Calculated properties

Calculations on a Cd_Si center in hexagonal pentatitanium trisilicide (P6₃/mcm) with optB86b-vdW on r2SCAN geometries (remark: not checked against measurements) yield a solution energy (against bulk Cd and bulk Si) of 2.88 eV.
With r2SCAN ΔSCF, we obtain for a Mo atom (bonded to 1 F at 2.14 Å and 9 Mo at 2.64 to 3.15 Å; bonded to the added F; in the electrode's outer plane) at interstitial F (1.7 Å into the amorphous SiO2 from the electrode's outer plane) in a stack of amorphous SiO₂ capacitor with Mo(110) electrodes and 1.8 excess O atoms per nm² (remark: atoms' shifts narrowly missed their lab check; one small model of the interface; the stack has a lower, rebuilt form) a core-level Mo 3d5/2 binding energy (from the Fermi level, calibrated to one measured line) of 228.07 eV and a core-level Mo 3d binding-energy shift (relative to the mean line inside the electrode without the defect) of 0.00 eV.
Calculations on an ordered monolayer of the carboxylic acid C12H22O2 (R-COOH → RCOO* + H*, R = undec-10-enyl, H* on a surface anion) on clean (001) surface of monoclinic WO₃ (3.69 molecules per nm², 2 per cell) with optB88-vdW on rev-vdW-DF2 geometries (remark: not checked against measurements; protons moved, so the layer isn't quite the equation's product) yield a reaction energy per molecule (from the uncoated surface and the gas, negative if favourable) of -2.54 eV.
Calculations on tetragonal (P42/nmc) HfO₂ doped with Mg on 3.12% of the cation sites, with compensating vacancies on 1.56% and uncompensated vacancies on 1.56% of the O sites (stress-free, one quasi-random Hf31MgO62 cell) with r2SCAN+rVV10 (remark: this method missed its lab check; the tetragonal cell is distorted, and is tetragonal only on average) yield an energy relative to the polar Pca21 phase of 56.8 meV per formula unit.
With r2SCAN, we obtain for an In atom (bonded to 6 O; 3.46 Å from the defect) at an O vacancy (charge +2; the missing O was bonded to 4 In; nearest metals In at 2.1 Å, In at 2.1 Å, In at 2.6 Å, In at 3.0 Å and In at 3.5 Å) in amorphous In₂O₃ (a-In₂O₃) (remark: such values missed their lab check, which had only other elements; a learned potential made the glass) a quadrupole coupling C_Q of ¹¹⁵In of 331 MHz and a field-gradient asymmetry η of 0.25.
Calculations on Si₃H₈(ads) → SiH₃SiH₂(ads) + SiH₃(ads) on C54-TiSi₂(131), Si/Ti-terminated, Miller indices referred to axes a < b < c with optB88-vdW//rev-vdW-DF2 (remark: the same calculation in rev-vdW-DF2 missed its lab check; it probably has a faster way to split; only an estimate, as no saddle converged) yield an activation barrier from the adsorbed reactant of 0.16 eV and an energy of the transition state relative to the gas-phase reactant of -1.73 eV.
With ωB97M-V with measured sublimation enthalpies and rev-vdW-DF2's formation energy of the solid, we obtain for the reaction 5 MoH2Cp2(g) + 6 SiH2I2(g) → Mo5Si3(s) + 10 CpH(g) + 3 SiI4(g) + 6 H2(g) (remark: this method missed its lab check) a reaction enthalpy at 298 K of -5.26 eV.
Calculations on O_i near the Al₂O₃/In₀.₅Ga₀.₅As(001) interface with As termination (0.0 Å into the amorphous Al2O3 from interface 1, the upper As-terminated (001) face of In0.5Ga0.5As against Al2O3, bonded to 2 Al + 1 Ga at charge 0, bonded to 2 Al at charge -2, Fermi level at the VBM of In0.5Ga0.5As, against O2 molecules) with r2SCAN (remark: one site in one model; the defect moves or rebonds away from this site; not checked against measurements) yield a formation energy (charge 0) of -4.06 eV and a formation energy (charge -2) of -2.49 eV.
Calculations on a 4-atom Bi cluster on monolayer MoTe2 (unreacted with the surface) with r2SCAN+rVV10 (remark: this method missed its lab check) yield an energy of the heaped or upright form less the flat-lying form of -1.40 eV.
With binary-encounter-Bethe (BEB) theory on G0W0 levels//ωB97X-D3(BJ), we obtain for gaseous AlH(iPr) (name: hydrido(isopropyl)aluminium) (remark: not checked against measurements) an electron-impact ionization rate coefficient (Maxwellian electrons, kT = 2 eV) of 7.5e-16 m³/s, an electron-impact ionization rate coefficient (Maxwellian electrons, kT = 3 eV) of 4.5e-15 m³/s, an electron-impact ionization rate coefficient (Maxwellian electrons, kT = 5 eV) of 2.4e-14 m³/s and an electron-impact ionization rate coefficient (Maxwellian electrons, kT = 10 eV) of 1.1e-13 m³/s.
Calculations on RuCl₂(CO)₃* + AlH₂* -> RuCl(CO)₃* + AlH₂Cl* on Al/Ru-terminated RuAl (110) with harmonic transition-state theory on rev-vdW-DF2 (remark: this method missed its lab check on barriers) yield a log10 of the forward rate constant in s⁻¹ (200 °C, per site at unit coverages) of 5.0, a log10 of the forward rate constant in s⁻¹ (300 °C, per site at unit coverages) of 6.5, a log10 of the forward rate constant in s⁻¹ (400 °C, per site at unit coverages) of 7.5 and a log10 of the backward rate constant in s⁻¹ (300 °C, per site at unit coverages) of -6.9.
Calculations on the aqueous cleavage of the Si-Ge bond of Si(GeH3)3-GeH3 (a cluster model of SiGe) by HF2⁻ with NH4⁺ (3 further explicit waters, etchant at 1 mol/L, its parts already together, direct path with no adduct) with ωB97M-V/C-PCM//B3LYP-D4 (remark: this method missed its lab check; the change with temperature is unreliable; ωB97M-V's barriers for Ge and SiGe are far above those from measured etch rates) yield a log10 of the Eyring rate per bond in s⁻¹ (80 °C, 1 mol/L of preassociated etchant) of -6.8.
With HSE06, we obtain for interstitial O in amorphous In-Ga-Zn oxide (In:Ga:Zn = 3:2:1) (at a site where it rests at charge 0 as a peroxide ion, with O bonded to Ga at 1.89 Å, Ga at 2.06 Å, and O bonded to Ga at 2.08 Å, In at 2.15 Å, In at 2.34 Å) (remark: a learned potential made the glass; not checked against measurements, and a related check on crystals missed; a single hole may be bound too weakly; one site in one model) a transition level below conduction band (0/-1) of 0.49 eV, a transition level below conduction band (-1/-2) of 1.31 eV and a transition level above valence band (-1/-2) of 1.23 eV.
With r2SCAN on r2SCAN+rVV10 geometries, we obtain for a Cl atom (bonded to Si, and to Ir of the surface) of intact adsorbed SiH3Cl on Ir(111), with a quarter layer of O in fcc hollows (2×2) (coverage 0.98 per nm²) (remark: at best metastable, as a reacted form is lower) a Bader charge of Cl (ground state) of -0.66 e, a Bader charge of Cl (with the core hole, counting its charge) of -0.07 e and an adsorbate's gain of Bader electrons with the core hole (which overstates the charge transfer) of 0.38.
Calculations on Co diffusion along the coincidence interface of Cu(111) with two sheets of 2H-MoS2 (matched at 19:12 surface cells, rotated by 6.6°, MoS2 strained by -0.2% and -0.2%) with RPBE+D4 (remark: the same calculation in r2SCAN missed its lab check; an idealized interface) yield a migration barrier of the pair of substitutional Co and a vacancy on Cu sites (along [-101]) of 1.30 eV, a migration barrier of the pair of substitutional Co and a vacancy on Cu sites (along [1-21]) of 1.30 eV, a migration barrier of the Co interstitial or interstitialcy (along [-101]) of 1.49 eV and a migration barrier of the Co interstitial or interstitialcy (along [1-21]) of 1.49 eV.
With r2SCAN+rVV10, we obtain for tetragonal (P4mm) PbTiO₃(001) sandwiched between short-circuited Fe(001) electrodes (17 cation planes thick, ending in TiO2, bcc Fe strained to fit the film, abrupt single-domain model, planes counted from the interface that the polarization points away from) (remark: not checked against measurements) an out-of-plane polar cation-anion offset in cation plane 1 of 0.36 Å, an out-of-plane polar cation-anion offset in cation plane 2 of 0.40 Å, an out-of-plane polar cation-anion offset in cation plane 3 of 0.32 Å, an out-of-plane polar cation-anion offset in cation plane 4 of 0.42 Å, an out-of-plane polar cation-anion offset in cation plane 5 of 0.31 Å and an out-of-plane polar cation-anion offset in cation plane 6 of 0.42 Å.
With r2SCAN, we obtain for an In atom (bonded to 5 O at 2.05 to 2.26 Å) in amorphous In-Ga-Zn-O (In:Ga:Zn = 5:1:3) (defect-free, quenched sample 5) (remark: such values missed their lab check, which had only other elements; a learned potential made the glass) a quadrupole coupling C_Q of ¹¹⁵In of 132 MHz and a field-gradient asymmetry η of 0.59.
Calculations on AlSb (F-43m) with Si on 6.25% of the Sb sites (1.1×10²¹ cm⁻³) (periodic array of neutral dopants, at the undoped r2SCAN+rVV10 lattice, no spin-orbit coupling) with r2SCAN (remark: not checked against measurements) yield a Fermi level below the valence band edge of 0.265 eV and a Fermi level below the conduction band edge of 1.690 eV.
Calculations on Zn-substituted polar orthorhombic ZrO₂ with Zn on 3.12% of cation sites and 1.56% of the O sites vacant to compensate it ((001) film at 0% biaxial strain, one quasi-random Zr31ZnO63 cell, uniform polarization reversal with oxygen crossing the cation planes, through Pbcm) with HSE06 on r2SCAN+rVV10 geometries (remark: not checked against measurements) yield a switching barrier of 156.6 meV per formula unit.
With HSE06, we obtain for Ga on Hf's site near the interface of amorphous HfO2 on amorphous InGaZn4O7 (1.0 Å into the amorphous HfO2 from interface 1, at a site bonded to 7 O) (remark: one site in one model; a metastable level; the glass itself may hold the carrier; this method missed its lab check; includes rebonding) a vertical level above valence band of amorphous InGaZn4O7 (charge 0 to -1) of 2.27 eV, a relaxation energy after the vertical transition (charge 0 to -1) of 1.74 eV and a mass-weighted displacement ΔQ between the charge states (0/-1) of 11.5 amu^½ Å.
With r2SCAN, we obtain for orthorhombic nickel germanide (Pnma) (MnP-type structure, axes b < a < c, in shear on (010) along [100], other stresses relaxed) a strain normal to the plane (at 1.4% shear strain) of 0.0 %, a strain normal to the plane (at 3.5% shear strain) of 0.2 %, a strain normal to the plane (at 7% shear strain) of 0.9 %, a strain normal to the plane (at 10.5% shear strain) of 2.1 %, a strain normal to the plane (at 14% shear strain) of 3.8 % and a strain normal to the plane (at 17.5% shear strain) of 6.1 %.
Calculations on a single Mg adatom on monolayer 1T-SnS2 with r2SCAN+rVV10 (remark: this method missed its lab check on metal adatoms) yield an adsorption energy from the free atom (negative if bound) of -2.359 eV.
Calculations on Ar bound to a monovacancy in cubic tungsten (Im3̄m) (Ar next to 14 W) with r2SCAN yield a vibrational energy ħω of Ar in the fixed host (lowest of three modes) of 18 meV, a vibrational energy ħω of Ar in the fixed host (middle of three modes) of 18 meV and a vibrational energy ħω of Ar in the fixed host (highest of three modes) of 18 meV.
Calculations on the reaction IrCl(CO)* → IrCl* + CO* on Si-terminated IrSi(011) (axes b < a < c) precovered with 2.5 Cl per nm² (1.57 nm² cell) with r2SCAN+rVV10//rev-vdW-DF2 (remark: this method puts whole depositions too far uphill; an adsorbed state may be short-lived) yield a reaction energy (each species adsorbed separately) of 0.57 eV.